Rb2CuV2O4(PO4)2 [No. 14]
functional: r2SCAN
m_e* (DOS): 11 m₀
effective conduction band density of states (300 K): 8.8e+20 cm^-3
splitting between the lowest CB and the next like-spin CB: 0.00 eV
energy separation to the opposite-spin conduction band minimum: 1.04 eV
effective mass (holes): 13 m₀
m_dh*: 6.7 m₀

DyAgTe2 [No. 113]
functional: r2SCAN+rVV10
m_e* (DOS): 0.71 m₀
effective conduction band density of states (300 K): 1.5e+19 cm^-3
splitting between the lowest and second-lowest conduction bands: 0.04 eV
effective mass (holes): 0.44 m₀
m_dh*: 0.43 m₀
VB effective density of states at 300 K: 7.1e+18 cm^-3

NiAlCr4S8 [F-43m]
functional: r2SCAN
m_e* (DOS): 2.0 m₀
effective conduction band density of states (300 K): 7.1e+19 cm^-3
splitting between the lowest CB and the next like-spin CB: 0.15 eV
effective mass (holes): 5.5 m₀
m_dh*: 10 m₀
VB effective density of states at 300 K: 8.2e+20 cm^-3

LiPbNpO5 [No. 15]
functional: r2SCAN
m_e* (DOS): 25 m₀
effective conduction band density of states (300 K): 3.1e+21 cm^-3
splitting between the lowest and second-lowest conduction bands: 0.00 eV
effective mass (holes): 3.1 m₀
m_dh*: 8.6 m₀
VB effective density of states at 300 K: 6.3e+20 cm^-3

double perovskite Sr2MgMoO6 [No. 87]
functional: r2SCAN
m_e* (DOS): 2.8 m₀
effective conduction band density of states (300 K): 1.2e+20 cm^-3
splitting between the lowest and second-lowest conduction bands: 0.56 eV
effective mass (holes): 2.2 m₀
m_dh*: 8.2 m₀
VB effective density of states at 300 K: 5.9e+20 cm^-3

RbSb3Se5 [No. 62]
functional: r2SCAN+rVV10
m_e* (DOS): 0.74 m₀
effective conduction band density of states (300 K): 1.6e+19 cm^-3
splitting between the lowest and second-lowest conduction bands: 0.00 eV
effective mass (holes): 1.4 m₀
m_dh*: 2.3 m₀
VB effective density of states at 300 K: 8.5e+19 cm^-3

RbSi [P-43n]
functional: r2SCAN
m_e* (DOS): 3.7 m₀
effective conduction band density of states (300 K): 1.7e+20 cm^-3
splitting between the lowest and second-lowest conduction bands: 0.00 eV
effective mass (holes): 2.0 m₀
m_dh*: 7.3 m₀
VB effective density of states at 300 K: 5e+20 cm^-3

InGa2AlSe6 [No. 15]
functional: r2SCAN+rVV10
m_e* (DOS): 0.13 m₀
effective conduction band density of states (300 K): 1.1e+18 cm^-3
splitting between the lowest and second-lowest conduction bands: 1.10 eV
effective mass (holes): 0.62 m₀
m_dh*: 2.2 m₀
VB effective density of states at 300 K: 8.1e+19 cm^-3

C18H13BrN2O2 [No. 7]
functional: r2SCAN+rVV10
m_e* (DOS): 2.8 m₀
effective conduction band density of states (300 K): 1.2e+20 cm^-3
splitting between the lowest and second-lowest conduction bands: 0.00 eV
effective mass (holes): 3.9 m₀
m_dh*: 4.1 m₀
VB effective density of states at 300 K: 2.1e+20 cm^-3

Cd3TeS2 [No. 43]
functional: r2SCAN+rVV10
m_e* (DOS): 0.13 m₀
effective conduction band density of states (300 K): 1.1e+18 cm^-3
splitting between the lowest and second-lowest conduction bands: 1.59 eV
effective mass (holes): 0.87 m₀
m_dh*: 0.96 m₀
VB effective density of states at 300 K: 2.4e+19 cm^-3

Fr4ZnAs2 [No. 166]
functional: r2SCAN+rVV10
m_e* (DOS): 0.22 m₀
effective conduction band density of states (300 K): 2.6e+18 cm^-3
splitting between the lowest and second-lowest conduction bands: 1.49 eV
effective mass (holes): 1.1 m₀
m_dh*: 2.3 m₀
VB effective density of states at 300 K: 8.5e+19 cm^-3

La2YScS6 [P21/c]
functional: r2SCAN
m_e* (DOS): 1.5 m₀
effective conduction band density of states (300 K): 4.7e+19 cm^-3
splitting between the lowest and second-lowest conduction bands: 0.06 eV
effective mass (holes): 0.64 m₀
m_dh*: 0.80 m₀
VB effective density of states at 300 K: 1.8e+19 cm^-3